{"formula": "SbTe", "sg": "P-3m1", "xc": "optB86b-vdW", "mass density [g/cm^3]": 6.42, "E_hull (compound itself excluded from the hull) [meV/atom]": 1, "density of states at the Fermi level [per eV per atom]": 0.02}
{"formula": "CuGaSiSe4", "sg": "I-4", "xc": "Boltzmann equation in r2SCAN", "off-diagonal fraction κ_OD/κ_L at 300 K (BTE, r2SCAN) [%]": 1.07, "ratio of maximum to minimum directional lattice thermal conductivity at 300 K from the Boltzmann transport equation with the r2SCAN functional": 1.40, "minimum principal component of κ_ph(300 K) from the BTE at the r²SCAN level [W m-1 K-1]": 6.40, "r2SCAN BTE mode-averaged phonon linewidth normalized by frequency at 300 K [%]": 1.43, "orientationally averaged κ_lat at 300 K from r2SCAN [W m-1 K-1]": 7.3}
{"formula": "SrCa2Ir intermetallic", "sg": "Cmcm", "xc": "r²SCAN", "bulk modulus B_0 [GPa]": 28}
{"formula": "titanium zinc nitride Ti2ZnN", "sg": "Cmcm", "xc": "r²SCAN", "coherence length ξ of the defect-free superconductor calculated with the r2SCAN functional [nm]": 336, "clean-limit London penetration depth [nm]": 77, "r2SCAN-calculated λ × mean-squared phonon energy [meV²]": 540, "Allen-Dynes logarithmic average frequency ω_ln calculated with the r2SCAN functional [meV]": 24.1}